DFT results

## Cl₆CsV [C2/c]
PBE results
atomic volume: 31.4 Å³ per atom

## 1T-platinum disulfide
r²SCAN+D4 results
ρ_calc: 7.58 g cm⁻³
energy above the convex hull of competing phases: -87 meV/atom
lab value: density = 7.66 g/cm³ (298 K)

## AuBaSb [P6₃/mmc]
r2SCAN results
ρ_calc: 8.06 g cm⁻³
cohesive energy (E_coh): 3.75 eV atom⁻¹
DOS(EF): 0.03 per eV per atom

## H₂NaO₄Sb [Fdd2]
r²SCAN+rVV10 results
bulk modulus B: 110 GPa